Crystal	Case	Theory	Remark	Result
electron-induced loss of a singly charged hydrogen cation from gas-phase CH₄ leaving neutral CH₃ and 2 free electrons	-	ωB97M-V//ωB97X-D3(BJ)	-	E_th (thermochemical, 0 K) 17.91 eV
solution-phase equilibrium C₆H₄O₂²⁻ + [Pb(H₂O)₆]²⁺ ⇌ [Pb(C₆H₄O₂)(H₂O)₂]⁰ + 4 H₂O (solvent: water)	ligand, in any protonation state: catecholate	r²SCAN-D4/SMD//B3LYP-D4 with 12 explicit outer waters	the same calculation in ωB97M-V/SMD missed its lab check; the method's mean absolute error on like measurements is 1.9 log units	log K for binding at 25 °C 14.6